Simulation summary

1. Ga/P co-doped tetragonal Hf$_{0.5}$Zr$_{0.5}$O$_2$ (P42/nmc) with 9.38% Ga and 9.38% P on the cation sites, stress-free, Hf$_{13}$Zr$_{13}$Ga$_3$P$_3$O$_{64}$ SQS supercell, one configuration: r²SCAN+rVV10 (remark: this method missed its lab check; the tetragonal cell is distorted, and is tetragonal only on average) total energy relative to monoclinic -31.3 meV per formula unit
2. (Si, Sn):ZrO$_2$, antipolar orthorhombic Pbca, Si/(all cations) = 6.25%, Sn/(all cations) = 6.25%, stress-free, Zr$_{28}$Si$_2$Sn$_2$O$_{64}$ SQS supercell, one configuration: DFT (LDA) (remark: not checked against measurements; the monoclinic phase is strongly distorted; a more distorted form of the stress-free monoclinic phase is lower) total energy relative to monoclinic 44.3 meV per formula unit